DFT results

rhombohedral WCoF6 (R-3, #148) (element: W) was studied in r2SCAN+U+V, where its mean U by linear response in r2SCAN equals 2.38 eV and its mean V to the ligands by linear response in r2SCAN equals 0.32 eV.